Simulation summary

tetragonal Sc2VO5 (I-4), Sb incorporated on the vanadium sublattice (Sb_V) (4-fold site), 1 in 5 by DFT-PBEsol (remark: doubtful: the smearing may have much effect on the result) → total spin magnetic moment of the cell 4.917 Bohr magnetons, maximum local spin moment 0.900 Bohr magnetons
trigonal Mg6IrBi2 (P31m), Co incorporated on the Ir sublattice (Co_Ir), 1 in 6 by DFT-PBEsol (remark: doubtful) → total spin magnetic moment of the cell 0.435 Bohr magnetons
ferroelectric LiNbO3 (R3c), Gd substituting for Nb, 1 in 8 by DFT-PBEsol → total spin magnetic moment of the cell 5 Bohr magnetons, maximum local spin moment 6.463 Bohr magnetons
A-Gd2O3, Hf incorporated on the Gd sublattice (Hf_Gd), 1 in 12 by PBEsol+SOC (remark: doubtful) → total spin magnetic moment of the cell 75.49 Bohr magnetons, maximum local spin moment 6.686 Bohr magnetons, magnitude of the largest atomic orbital magnetic moment 0.224 Bohr magnetons
tetragonal TiMnAl2 (P4/mmm), neutral Ti-site vacancy (V_Ti), 32-atom cell by DFT-r2SCAN (remark: doubtful) → total spin magnetic moment of the cell 31.39 Bohr magnetons
KVS2O8 (C2/m), neutral Cu interstitial, 36-atom cell by r²SCAN+D3(BJ) → total spin magnetic moment of the cell 7 Bohr magnetons, maximum local spin moment 2.005 Bohr magnetons
Ag3PtF7 (Cm), neutral F vacancy (site 2 of 5), 33-atom cell by vdW-DF-C09 → total spin magnetic moment of the cell 1 Bohr magnetons, maximum local spin moment 0.363 Bohr magnetons
FePd2O6, Ni incorporated on the Pd sublattice (Ni_Pd) in a sheet, 1 in 8 by DFT-HSE06 → total spin magnetic moment of the cell 8 Bohr magnetons, maximum local spin moment 2.080 Bohr magnetons
monoclinic GeSi2 (P2/m), neutral Si-site vacancy (V_Si) (next to 2 Ge and 2 Si), 48-atom cell by r²SCAN+rVV10 (remark: doubtful: the moment doesn't fit the electron count, so bands are partly filled on this k-mesh) → total spin magnetic moment of the cell 0.667 Bohr magnetons, maximum local spin moment 0.223 Bohr magnetons
cubic CaSnF6 (Fm-3m), In incorporated on the Sn sublattice (In_Sn), 1 in 4 by DFT-PBEsol → total spin magnetic moment of the cell 1 Bohr magnetons, maximum local spin moment 0.117 Bohr magnetons
tetragonal CdSnWO6 (P4_2nm), neutral Cd-site vacancy (V_Cd), 36-atom cell by DFT (LDA) (remark: doubtful: the moment doesn't fit the electron count, so bands are partly filled on this k-mesh) → total spin magnetic moment of the cell 1.798 Bohr magnetons, maximum local spin moment 0.319 Bohr magnetons
pyrite-type SiN2, Rh incorporated on the Si sublattice (Rh_Si), 1 in 16 by DFT (LDA) → total spin magnetic moment of the cell 0.977 Bohr magnetons, maximum local spin moment 0.412 Bohr magnetons
Mg4Zn4S7Se (P3m1), Bi substituting for Zn (site 4 of 4), 1 in 12 by DFT-PBEsol → total spin magnetic moment of the cell 1 Bohr magnetons, maximum local spin moment 0.277 Bohr magnetons
triclinic RbHSeO4 (P1), F incorporated on the O sublattice (F_O) (site 5 of 12), 4.17% F by r²SCAN+D3(BJ) → total spin magnetic moment of the cell 1 Bohr magnetons, maximum local spin moment 0.234 Bohr magnetons
cubic Sc2CrH6 (Fm-3m), Mn incorporated on the Cr sublattice (Mn_Cr), 1 in 4 by DFT-r2SCAN (remark: doubtful: the moment doesn't fit the electron count, so bands are partly filled on this k-mesh) → total spin magnetic moment of the cell 0.556 Bohr magnetons, maximum local spin moment 0.055 Bohr magnetons
trigonal HfSn3S6Se2 (P3m1), neutral native Sn interstitial (Sn_i), 36-atom cell by rev-vdW-DF2 (remark: doubtful) → total spin magnetic moment of the cell 0.456 Bohr magnetons, maximum local spin moment 0.025 Bohr magnetons
trigonal Ba5Cr5O14 (P-3m1), S incorporated on the O sublattice (S_O) (2-fold site), 1 in 14 by r²SCAN+rVV10 (remark: not the ground state) → total spin magnetic moment of the cell 12 Bohr magnetons, maximum local spin moment 2.445 Bohr magnetons
monoclinic LiO (C2/m), Mg incorporated on the Li sublattice (Mg_Li), 1 in 24 by AM05 → total spin magnetic moment of the cell 0.999 Bohr magnetons, maximum local spin moment 0.408 Bohr magnetons
D03 Fe3Ga, Pb incorporated on the Ga sublattice (Pb_Ga), 1 in 8 by r²SCAN+rVV10 (remark: doubtful) → total spin magnetic moment of the cell 60.93 Bohr magnetons
Cu2ZnSnS4 (Pmn21), Cl substituting for S (site 3 of 3), 1 in 16 by DFT-PBEsol → total spin magnetic moment of the cell 0.980 Bohr magnetons, maximum local spin moment 0.138 Bohr magnetons
triclinic CuCo2As2O8 (P-1), P incorporated on the As sublattice (P_As), 1 in 8 by DFT-r2SCAN → total spin magnetic moment of the cell 28 Bohr magnetons, maximum local spin moment 2.646 Bohr magnetons
rhombohedral ZnIrF6 (R-3), Sb incorporated on the Ir sublattice (Sb_Ir), 1 in 4 by SOGGA → total spin magnetic moment of the cell 2 Bohr magnetons, maximum local spin moment 0.476 Bohr magnetons
tetragonal NaTaN2 (I-42d), neutral N-site vacancy (V_N), 32-atom cell by r²SCAN+D3(BJ)-ATM → total spin magnetic moment of the cell 1 Bohr magnetons, maximum local spin moment 0.084 Bohr magnetons
rhombohedral Na2CaSnBr6 (R3), Mg incorporated on the Na sublattice (Mg_Na) (site 2 of 2), 1 in 6 by PBEsol+SOC → total spin magnetic moment of the cell 0.984 Bohr magnetons, maximum local spin moment 0.348 Bohr magnetons, magnitude of the largest atomic orbital magnetic moment 0.008 Bohr magnetons